Computed values

Ti3C2Si in P63/mmc, Pt_Ti (3-fold site), substituted fraction x = 1/24 | r2SCAN | a 3.064 angstrom | c-axis lattice parameter 17.68 angstrom | average of the 3 shortest interatomic distances from the doping site 2.201 angstrom | ΔV/V (per-atom volumes) -0.191 %
Pd3Np in P63/mmc | PBEsol | a 5.749 angstrom | c-axis lattice parameter 9.446 angstrom | ρ 13.67 g cm⁻³ | average nearest-neighbor distance 2.836 angstrom | smallest interatomic separation 2.776 angstrom [experiment: a = 5.767 Å (TiNi3 type)]
GdVO4 in I41/amd, Pt substituting for V, 1 in 6 | DD-PBE0 | calculated occupied-unoccupied gap 2.512 eV | total spin moment per cell 43 μB | maximum local spin moment 6.840 μB
ZnNi2Mo in P4/mmm, (110) face, 5.6 Å thick film | BEEF-vdW (remark: doubtful) | density of states within about 0.2 eV of the Fermi energy 0.920 states/eV per atom